InPd$_7$Sb$_2$P$_2$ (I4/mmm) was studied in DFT-r2SCAN, where its average atomic basin volume of palladium from Bader analysis equals 17.8 Å³, its average atomic basin volume of indium from Bader analysis equals 14.8 Å³, its average atomic basin volume of antimony from Bader analysis equals 24.4 Å³ and its average atomic basin volume of phosphorus from Bader analysis equals 17.4 Å³.
AgPdZr$_4$ (P4/mmm) was studied in DFT-r2SCAN, where its average atomic basin volume of zirconium from Bader analysis equals 18.5 Å³, its average atomic basin volume of palladium from Bader analysis equals 23.3 Å³ and its average atomic basin volume of silver from Bader analysis equals 24.1 Å³.
Sc4InGaC2 (P-6m2) was studied in DFT-r2SCAN, where its average atomic basin volume of scandium from Bader analysis equals 11.1 Å³, its average atomic basin volume of indium from Bader analysis equals 33.6 Å³, its average atomic basin volume of gallium from Bader analysis equals 29.8 Å³ and its average atomic basin volume of carbon from Bader analysis equals 17.8 Å³.
ZrHfC (C2/m) was studied in DFT-r2SCAN, where its average atomic basin volume of hafnium from Bader analysis equals 19.5 Å³, its average atomic basin volume of zirconium from Bader analysis equals 17.0 Å³ and its average atomic basin volume of carbon from Bader analysis equals 14.4 Å³.
Within DFT-r2SCAN, Y$_4$PS$_3$ (I4/mmm) is found to have an average atomic basin volume of yttrium from Bader analysis of 15.2 Å³, an average atomic basin volume of phosphorus from Bader analysis of 30.0 Å³ and an average atomic basin volume of sulfur from Bader analysis of 27.2 Å³.
Within r2SCAN+rVV10, InY$_6$Si$_2$Te$_3$ (C2/m) is found to have an average atomic basin volume of yttrium from Bader analysis of 17.0 Å³, an average atomic basin volume of indium from Bader analysis of 39.5 Å³, an average atomic basin volume of silicon from Bader analysis of 36.0 Å³ and an average atomic basin volume of tellurium from Bader analysis of 40.7 Å³.
Sc5PtCu4 (P4/mmm) was studied in DFT-r2SCAN, where its average atomic basin volume of scandium from Bader analysis equals 11.3 Å³, its average atomic basin volume of platinum from Bader analysis equals 26.0 Å³ and its average atomic basin volume of copper from Bader analysis equals 22.2 Å³.
Within r2SCAN+rVV10, Sr2CaAgN (P4/mmm) is found to have an average atomic basin volume of strontium from Bader analysis of 21.5 Å³, an average atomic basin volume of calcium from Bader analysis of 16.5 Å³, an average atomic basin volume of silver from Bader analysis of 50.6 Å³ and an average atomic basin volume of nitrogen from Bader analysis of 21.4 Å³.
Pd$_{14}$CrGe (P4/mmm) was studied in DFT-r2SCAN, where its average atomic basin volume of chromium from Bader analysis equals 10.5 Å³, its average atomic basin volume of palladium from Bader analysis equals 15.2 Å³ and its average atomic basin volume of germanium from Bader analysis equals 13.2 Å³.
Within DFT-r2SCAN, W$_3$TeO$_{12}$ (P1) is found to have an average atomic basin volume of tungsten from Bader analysis of 8.7 Å³, an average atomic basin volume of tellurium from Bader analysis of 8.2 Å³ and an average atomic basin volume of oxygen from Bader analysis of 14.0 Å³.
Within DFT-r2SCAN, La2Ir3GaGe4 (P-4m2) is found to have an average atomic basin volume of lanthanum from Bader analysis of 20.8 Å³, an average atomic basin volume of iridium from Bader analysis of 23.1 Å³, an average atomic basin volume of gallium from Bader analysis of 16.2 Å³ and an average atomic basin volume of germanium from Bader analysis of 16.1 Å³.
Within DFT-r2SCAN, AlZn$_{16}$Zr$_2$ (R3m) is found to have an average atomic basin volume of zirconium from Bader analysis of 16.7 Å³, an average atomic basin volume of zinc from Bader analysis of 14.6 Å³ and an average atomic basin volume of aluminum from Bader analysis of 13.3 Å³.
C$_{13}$H$_{10}$INO$_4$ (P$\bar{1}$) was studied in r2SCAN+rVV10, where its average atomic basin volume of carbon from Bader analysis equals 8.9 Å³, its average atomic basin volume of hydrogen from Bader analysis equals 6.3 Å³, its average atomic basin volume of oxygen from Bader analysis equals 16.8 Å³, its average atomic basin volume of nitrogen from Bader analysis equals 15.2 Å³ and its average atomic basin volume of iodine from Bader analysis equals 43.1 Å³.
Within DFT-r2SCAN, InZn$_2$Mg$_6$ (Immm) is found to have an average atomic basin volume of magnesium from Bader analysis of 9.4 Å³, an average atomic basin volume of zinc from Bader analysis of 38.8 Å³ and an average atomic basin volume of indium from Bader analysis of 53.0 Å³.
CaCsHCl$_2$ (P4/mmm) was studied in r2SCAN+rVV10, where its average atomic basin volume of cesium from Bader analysis equals 36.4 Å³, its average atomic basin volume of calcium from Bader analysis equals 13.7 Å³, its average atomic basin volume of hydrogen from Bader analysis equals 18.2 Å³ and its average atomic basin volume of chlorine from Bader analysis equals 33.0 Å³.
Within DFT-r2SCAN, Zn$_8$Co$_4$Zr (I4/mmm) is found to have an average atomic basin volume of zirconium from Bader analysis of 15.1 Å³, an average atomic basin volume of cobalt from Bader analysis of 12.9 Å³ and an average atomic basin volume of zinc from Bader analysis of 13.6 Å³.